HISS run on ZrP2O6F2, neutral O vacancy in a sheet, 33-atom cell finished: computed largest gap near E_F = 5.789 eV, computed gap between the highest occupied and lowest unoccupied levels = 5.789 eV
HSE06 run on Pb₂CdS₃ in P3̄m1 finished: computed largest gap near E_F = 1.383 eV, computed gap between the highest occupied and lowest unoccupied levels = 1.383 eV
HSE06 run on beta-yttrium disilicate in C2/m, Pb_Si, 1 in every 6 substituted finished: computed largest gap near E_F = 4.749 eV, computed gap between the highest occupied and lowest unoccupied levels = 4.749 eV
HSE06 run on CdHg₂Te₃ in Pm, Zn_Cd (site 1 of 2), 1 in every 4 substituted finished: computed largest gap near E_F = 0.426 eV, computed gap between the highest occupied and lowest unoccupied levels = 0.426 eV